Calculated properties

MgFeCrO4 (P4122)
functional: r2SCAN+U and HSE06
frequency ω of the strongest infrared-active mode: 430 1/cm
intensity of the strongest IR band: 1082 km/mol
sum of IR intensities: 5022 km/mol
ωLO,max: 706 1/cm

NiRhTeO6 (P42nm), at 300 K
functional: r2SCAN+U
phonon frequency below which 50% of the heat is carried for a grain size of 100 nm: 120 1/cm
phonon frequency below which 90% of the heat is carried for a grain size of 100 nm: 234 1/cm

AgCu2NbSe4 (P-42m)
functional: r2SCAN+rVV10 and r2SCAN
remark: signs depend on the cell's orientation
d14 coefficient: -6.2 pC/N
d36 coefficient: -5.1 pC/N

wurtzite-stannite Li2CdGeS4
functional: r²SCAN
largest linear electro-optic coefficient: 1.97 pm/V
maximum electro-optic figure of merit n³r: 19.5 pm/V
maximum electro-optic figure of merit n³r/ε (ε along the field): 2.54 pm/V

chalcopyrite BeGeAs2, at 600 K
functional: r²SCAN
Λ_median of heat-carrying phonons: 140 nm
v_median of heat-carrying phonons: 2.9 km/s
median lifetime of the phonons responsible for heat conduction: 48 ps

Ti3O3N2 (Cm)
functional: r²SCAN
largest linear electro-optic coefficient: 6.57 pm/V
maximum electro-optic figure of merit n³r: 148 pm/V
maximum electro-optic figure of merit n³r/ε (ε along the field): 4.75 pm/V

SrCuScTe2S (Cmcm), electron carriers
functional: r2SCAN + SOC
remark: The undoped crystal's own electrons and holes change the coefficient by 10 μV/K or more up to 10¹⁸ per cm³ at 600 K and up to 10¹⁹ at 900 K, and the second set's often at heavier doping and lower temperature too. Those values hang on the gap, and on giving electrons and holes the same relaxation time. r2SCAN usually makes a gap too narrow. HSE06 gives these bands a gap of 0.90 eV
thermopower at 900 K for a doping level of 1e+18 cm⁻³: -42 μV K⁻¹
thermopower at 900 K for a doping level of 1e+19 cm⁻³: -290 μV K⁻¹
thermopower at 900 K for a doping level of 1e+20 cm⁻³: -199 μV K⁻¹
thermopower at 900 K for a doping level of 1e+21 cm⁻³: -78 μV K⁻¹

CuV5O12 (C2)
functional: PBEsol+U
remark: signs depend on the cell's orientation
piezo constant e14: -0.03 C/m2
piezo constant e16: 0.13 C/m2
piezo constant e21: 0.32 C/m2
piezo constant e22: -0.07 C/m2
piezo constant e23: 0.14 C/m2
piezo constant e25: -0.04 C/m2